Computed values

HSE06 hybrid DFT predicts that interstitial hydrogen in rutile (titania) (charge 0, spin 1/2, about C1 symmetry, nucleus: Ti with 6 O at 1.91 to 2.00 Å, 3.5 Å from the atom with the most spin) (remark: not checked against measurements; the sign means little, as η is near 1) has a quadrupole coupling constant eQV_zz/h for titanium-47 of -13.0 MHz and an asymmetry parameter of the electric-field-gradient (EFG) tensor of 0.96.

r2SCAN meta-GGA predicts that interstitial H in amorphous In-Ga-Zn oxide (In:Ga:Zn = 5:1:3) (mean over samples) (remark: a learned potential made the glass; not checked against measurements; the RPA puts such levels lower in energy) has a depth of the (+1/-1) level below the conduction band edge with each charge state at its most stable site and only the hydride counted at -1 of -1.29 eV.

r2SCAN meta-GGA predicts that a Ga atom (neighbours O at 1.87, 1.93, 1.96, 1.96 and 2.19 Å; nearest metal Ga at 2.96 Å; 4.47 Å from the defect) at an O vacancy holding two H (charge +1; as one H on metal and a hydroxyl; the missing O was bonded to 3 Ga; nearest metals Ga at 1.9 Å, Ga at 1.9 Å, Ga at 2.5 Å, Ga at 3.3 Å and Ga at 3.5 Å) in amorphous Ga2O3 (remark: not checked against measurements; a learned potential made the glass; this method's Ga and In couplings were 30 to 70% too small in two measured radicals; the isotropic part lacks core polarization; this form is never the stable one in HSE06) has a ⁶⁹Ga isotropic hyperfine coupling constant of 94.2 MHz, a ⁶⁹Ga hyperfine tensor principal component with the smallest absolute value of 92.7 MHz, a principal ⁶⁹Ga HFCC (middle in magnitude) of 93.1 MHz and a ⁶⁹Ga HFC tensor principal value of greatest magnitude of 96.7 MHz.

rev-vdW-DF2 predicts that Mo(CO)2 adsorbed on Si-terminated t-MoSi2(112) has a Bader charge on the adsorbate (net) of -0.05 e, a work-function difference between the surface with and without the adsorbate, one adsorbate per 1.24 nm² of 0.53 eV and a top harmonic vibrational frequency of the adsorbed species of 1962 1/cm.

r2SCAN meta-GGA predicts that wurtzite AlN co-doped with Zn (16.7% of cation sites) and Hf (16.7% of cation sites) (film orientation (0001), -3% biaxial strain, Al32Zn8Hf8N48 simulation cell, one quasi-random structure) (remark: not checked against measurements) has a piezoelectrically stiffened longitudinal sound velocity along the c axis of 8.01 km s⁻¹.

r²SCAN+rVV10 predicts that the reaction H(g) + CH3* → CH2* + H2(g) (abstraction by a radical) at a surface Si atom at a step's edge on bilayer-stepped 4H-SiC(000-1), otherwise H-saturated (H on an adjacent Si, 2.62 nm² surface cell) has a R(H-H) in the transition-state geometry, new bond of 0.95 Å, a R(C-H) in the transition-state geometry, bond broken of 1.33 Å and a lower bound on ν_imag at the transition state of 1117 1/cm.

ωB97M-V//ωB97X-D3(BJ) predicts that the gas-phase dissociation ZrF4(PMe3)⁺ → ZrF4 + PMe3⁺ (remark: not checked against measurements) has a dissociation energy at 0 K of 0.17 eV.

r2SCAN meta-GGA gives an O atom (neighbours Ga at 1.83 Å (which has 4 O), In at 2.18 Å (6 O), In at 2.21 Å (6 O); 3.71 Å from the defect) at an O vacancy holding one H (charge -1; as H on metal; the missing O was bonded to 1 In and 2 Ga; nearest metals Ga at 1.5 Å, Zn at 1.6 Å, Zn at 2.3 Å, Ga at 2.5 Å and Ga at 3.0 Å) in amorphous InGaZnO4 (remark: such values missed their lab check; a learned potential made the glass; metals trap two of the electrons, and in HSE06 such forms are almost never as stable as charge +1) a ¹⁷O C_Q of 4.79 MHz and an EFG tensor asymmetry of 0.39.

HSE06 hybrid DFT predicts that palladium incorporated on the aluminum sublattice in wurtzite aluminum nitride (remark: less sure for a partly filled d or f shell; the host's gap may be too narrow) has a (1+/0) charge transition level above the VBM of 1.13 eV, a donor ionization energy (1+/0) of 4.46 eV, an acceptor ionization energy (0/1-) of 2.48 eV, a (0/1-) charge transition level below the CBM of 3.12 eV, a (1-/2-) charge transition level above the VBM of 3.53 eV and a (1-/2-) charge transition level below the CBM of 2.07 eV.

r2SCAN meta-GGA predicts that Pb on Mg's site in MgO (Fm-3m) (in its lowest form at each charge) (remark: not checked against measurements) has a defect relaxation volume in charge state +2 at E_F = E_VBM of 13.7 Å3, a V_rel (q = +2, E_F = CBM) of 33.3 Å3, a linear strain dependence of the formation energy under in-plane biaxial tension on (001), defect charge +2, Fermi level pinned at the valence band edge of -197 meV/% and a formation energy change per unit tensile strain under [110] uniaxial stress, q = +2, E_F at the valence band maximum of -94 meV/%.

r²SCAN+rVV10 gives a C atom (bonded to H, 2 C and Zr; one of 5 alike) of intact adsorbed ZrCp(NMe2)3 on non-crystalline HfO2 carrying 6.7 OH per nm² of surface (adsorption density 0.84 nm⁻²) (remark: one small patch, and a learned potential made the glass; a bond of the surface opens) a bond length d(C-H) of 1.08 Å, an internuclear distance of the carbon-carbon bond of 1.42 Å, a bond length d(C-Zr) of 2.52 Å and a height above the topmost non-hydrogen atom of the adsorbate-free surface of 2.4 Å.

r²SCAN-D4//ωB97X-D3(BJ) predicts that the electron-induced dipolar dissociation of gaseous FeOF2 into O⁻ and FeF2⁺ (remark: not checked against measurements; the double hybrid and the other functionals disagree) has a thermodynamic energy threshold E_thr at 0 K of 12.10 eV.